{"compound": "BaGa2Se2Te2", "space_group": "Cccm", "method": "DFT (PBEsol)", "effective mass of electrons [m_e]": 0.31}
{"compound": "BiGeScTe4", "system": "2D sheet, biaxially strained in plane by +0.75%", "method": "r2SCAN meta-GGA", "effective mass of electrons [m_e]": 0.51}
{"compound": "C2H7NS", "space_group": "Cc", "method": "r²SCAN+rVV10+SOC", "effective mass of electrons [m_e]": 1.21}
{"compound": "BaCdO2", "space_group": "P3121", "method": "PBEsol+D3", "effective mass of electrons [m_e]": 0.39}
{"compound": "C4H5BrClN3", "space_group": "P-1", "system": "under 1.5 GPa", "method": "r²SCAN+rVV10", "remark": "doubtful", "effective mass of electrons [m_e]": 3.91}
{"compound": "CaNb2O6", "space_group": "C2/m", "method": "DFT (PBEsol)", "effective mass of electrons [m_e]": 1.17}
{"compound": "C20H16Br2", "space_group": "P-1", "system": "+1.5% biaxial strain parallel to (001), zero out-of-plane strain", "method": "HSE06+D3", "effective mass of electrons [m_e]": 1.74}
{"compound": "C6H10N4O", "space_group": "P-1", "system": "at 0.5 GPa", "method": "r²SCAN+rVV10", "effective mass of electrons [m_e]": 2.51}
{"compound": "C4H5N3O5", "space_group": "P-1", "system": "at 1 GPa", "method": "HSE06+D3(BJ)", "effective mass of electrons [m_e]": 4.17}
{"compound": "C6H8O4", "space_group": "P-1", "method": "HSE06+D3", "remark": "doubtful", "effective mass of electrons [m_e]": 4.70}
{"compound": "C18H14N2S4", "space_group": "P21/c", "system": "+0.5% isotropic strain within the (100) plane", "method": "HSE06+D3(BJ)", "remark": "doubtful", "effective mass of electrons [m_e]": 2.95}
{"compound": "Pt2Se6Sn", "space_group": "C2/m", "system": "uniaxial strain ε = -1% along [010]", "method": "r²SCAN+D3(BJ)", "effective mass of electrons [m_e]": 0.42}
{"compound": "hexagonal lithium peroxide", "system": "uniaxial strain ε = -0.75% along [1-100]", "method": "AM05", "effective mass of electrons [m_e]": 0.89}
{"compound": "ZrS3 (zirconium trisulfide)", "space_group": "P21/m", "system": "uniaxial strain ε = -0.75% along [001]", "method": "HSE06+D3", "effective mass of electrons [m_e]": 0.72}
{"compound": "In2Ga3Al2P7", "space_group": "R3m", "method": "DFT (PBEsol)", "remark": "doubtful", "effective mass of electrons [m_e]": 0.13}
{"compound": "BiCsGeI6", "space_group": "P312", "method": "HISS", "effective mass of electrons [m_e]": 0.59}